When a recoiling O atom in HfO2 (monoclinic baddeleyite structure, axes a < b < c, β = 99°, bonded to 4 Hf, 192-atom cell at 0 K, kicked about 3° off [-100], 43° from pointing at a bonded neighbour, on a line that passes 1.2 Å from the O atom 2.2 Å ahead) is calculated with r2SCAN molecular dynamics (remark: this method missed its lab check in oxides; may be off, as a trajectory didn't conserve energy well), the Ed (any lasting lattice damage) is 19.7 eV and the threshold displacement energy for Frenkel pair formation (not necessarily involving the struck atom) is 19.7 eV.
When a PKA on the C sublattice of cubic SiC (F-43m, no. 216) (primary knock-on atom with 4 bonds to silicon, 0 K simulation cell of 184 atoms, launched roughly 3° off [100] and 52° from head-on toward a bonded neighbor, launch line passing 0.2 Å from the carbon atom 4.3 Å ahead) is calculated with r2SCAN molecular dynamics (remark: not checked against measurements), the Ed (any lasting lattice damage) is 18.0 eV and the threshold displacement energy for Frenkel pair formation (not necessarily involving the struck atom) is 18.0 eV.
When a PKA on the Ge sublattice of cubic ordered Si0.5Ge0.5 (F-43m, no. 216) ([0.17 -1 0.01] recoil in a 144-atom cell at 0 K, 4-fold Si coordination, launched 48° from the vector to a bonded neighbour, initial line of flight passing 1.6 Å from the Si atom 4.3 Å ahead) is calculated with RPBE molecular dynamics (remark: not checked against measurements), the Ed (any lasting lattice damage) is 15.0 eV.
When a PKA on the Mg sublattice of cubic MgO (Fm-3m, no. 225) (primary knock-on atom with 6 bonds to oxygen, 0 K simulation cell of 184 atoms, launched roughly 3° off [110] and 43° from head-on toward a bonded neighbor, launch line passing 0.1 Å from the magnesium atom 3.0 Å ahead) is calculated with r2SCAN molecular dynamics (remark: this method missed its lab check in oxides; the damage is inferred, as a replacement chain ran right across the periodic cell), the Ed (any lasting lattice damage) is 34.2 eV and the threshold displacement energy for Frenkel pair formation (not necessarily involving the struck atom) is 34.2 eV.
We ran r2SCAN molecular dynamics on a recoiling N atom in AlN (P63mc) (wurtzite structure, bonded to 4 Al, 192-atom cell at 0 K, kicked about 3° off [11-20], 38° from pointing at a bonded neighbour, on a line that passes 0.2 Å from the N atom 3.1 Å ahead) (remark: not checked against measurements) and found that its Ed (any lasting lattice damage) is 19.7 eV and its threshold displacement energy for Frenkel pair formation (not necessarily involving the struck atom) is 19.7 eV.
We ran r2SCAN molecular dynamics on a recoiling Si atom in SiO2 (α-quartz structure, bonded to 4 O, 180-atom cell at 0 K, kicked along [-0.76 1 -0.24 0.7], 9° from pointing at a bonded neighbour, on a line that passes 0.2 Å from the O atom 1.6 Å ahead) (remark: this method missed its lab check in oxides) and found that its Ed (any lasting lattice damage) is 28.4 eV and its threshold displacement energy for Frenkel pair formation (not necessarily involving the struck atom) is 28.4 eV.
We ran r2SCAN molecular dynamics on a PKA on the Si sublattice of cubic Si (Fd-3m, no. 227) ([-0.6 1 -0.49] recoil in a 144-atom cell at 0 K, 4-fold Si coordination, launched 18° from the vector to a bonded neighbour, initial line of flight passing 0.7 Å from the Si atom 2.2 Å ahead) (remark: not checked against measurements; may be too low, as the damage wasn't relaxed) and found that its Ed (any lasting lattice damage) is 13.7 eV and its threshold displacement energy for Frenkel pair formation (not necessarily involving the struck atom) is 13.7 eV.
We ran r2SCAN molecular dynamics on a PKA on the As sublattice of cubic GaAs (F-43m, no. 216) (144-atom cell, T = 0 K, struck atom bound to 4 Ga atoms, initial momentum tilted about 3° from [100] and 52° from the direction of a bonding partner, Ga atom 4.3 Å forward along the recoil axis at a lateral offset of 1.9 Å) (remark: not checked against measurements) and found that its Ed (any lasting lattice damage) is 12.5 eV and its threshold displacement energy for Frenkel pair formation (not necessarily involving the struck atom) is 12.5 eV.
We ran r2SCAN molecular dynamics on a PKA on the Al sublattice of Al2O3 (α-Al2O3 structure type, 6 coordinating O atoms, supercell of 190 atoms at 0 K, momentum imparted along [1 -0.12 -0.88 -0.05], 38° from the vector to a coordinating atom, Al atom 2.7 Å ahead lying 0.8 Å off the recoil line) (remark: this method missed its lab check in oxides) and found that its Ed (any lasting lattice damage) is 77.5 eV and its threshold displacement energy for Frenkel pair formation (not necessarily involving the struck atom) is 77.5 eV.
We ran r2SCAN molecular dynamics on a recoiling N atom in Si3N4 (β-Si3N4 structure, off the threefold axes, bonded to 3 Si, 182-atom cell at 0 K, kicked along [-0.28 -0.4 0.68 1], 27° from pointing at a bonded neighbour, on a line that passes 0.5 Å from the N atom 2.8 Å ahead) (remark: not checked against measurements) and found that its Ed (any lasting lattice damage) is 26.0 eV and its threshold displacement energy for Frenkel pair formation (not necessarily involving the struck atom) is 26.0 eV.
When a PKA on the C sublattice of cubic C (Fd-3m, no. 227) ([0.69 1 -0.38] recoil in a 184-atom cell at 0 K, 4-fold C coordination, launched 54° from the vector to a bonded neighbour, initial line of flight passing 0.8 Å from the C atom 4.3 Å ahead) is calculated with r2SCAN molecular dynamics (remark: not checked against measurements), the Ed (any lasting lattice damage) is 44.8 eV and the threshold displacement energy for Frenkel pair formation (not necessarily involving the struck atom) is 44.8 eV.